compound  space group  case  method  remark  result
alpha-quartz SiO2  P3221  F on O's site next to a vacancy of Si, charge +1, C1 symmetry, local vibrational mode: the highest of 2 found about its light atoms, an asymmetric O-O-Si stretch, in a phonon gap  DFT (r2SCAN)  its lab check passed, but had no case like this; further local modes may be missing  Δω_harm (¹⁶O → ¹⁸O at the defect O) -21.7 1/cm
sapphire (Al2O3)  -  nitrogen incorporated on the oxygen sublattice paired with carbon incorporated on the oxygen sublattice (NO–CO), charge +3, C1 symmetry, local vibrational mode: the highest of 2, shared by the defect's C and N  DFT (r2SCAN)  its lab check passed, but had no case like this  harmonic wavenumber shift Δν for ¹⁵N-for-¹⁴N substitution at the defect's nitrogen atom -22.5 1/cm; harmonic isotopic shift Δν relative to ¹²C on ¹³C labeling of the defect's C atom -31.4 1/cm
diamond cubic Si  Fd-3m  interstitial C next to interstitial H, charge 0, C1 symmetry, local vibrational mode: the 6th highest of 7  DFT (r2SCAN)  -  harmonic isotopic shift Δν relative to ¹²C on ¹³C labeling of the defect's C atom -2.6 1/cm
3C-SiC  F-43m, No. 216  hydrogen in an interstitial position (H_i), 3C polytype, charge -1, Td symmetry, local vibrational mode: the only one, 3-fold degenerate  DFT (r2SCAN)  -  harmonic frequency shift on replacing the defect's hydrogen with deuterium -377.8 1/cm; harmonic isotopic frequency ratio ω_H/ωD (D substituted for the H atom of the defect) 1.354
m-HfO2  -  boron incorporated on the hafnium sublattice (BHf), charge 0, C1 symmetry, local vibrational mode: the 3rd highest of 3, mostly of atoms other than the defect's B  DFT (r2SCAN)  its lab check passed, but had no case like this  ¹¹B→¹⁰B isotope shift of the harmonic frequency for the defect's B atom 1.1 1/cm
GaN  -  hydrogen in an interstitial position paired with tin incorporated on the gallium sublattice (H_i–Sn_Ga), charge 0, Cs symmetry, local vibrational mode: the 3rd highest of 3  DFT (r2SCAN)  -  harmonic frequency shift on replacing the defect's hydrogen with deuterium -305.2 1/cm; harmonic isotopic frequency ratio ω_H/ωD (D substituted for the H atom of the defect) 1.347
beta-Si3N4  P63/m  C on N's site next to P on Si's site, charge 0, C1 symmetry, local vibrational mode: the highest of 2  DFT (r2SCAN)  may lie within the host's longitudinal optical band  harmonic isotopic shift Δν relative to ¹²C on ¹³C labeling of the defect's C atom -30.7 1/cm; Δω_harm (²⁸Si→³⁰Si, one Si at 1.77 Å from defect C) -1.3 1/cm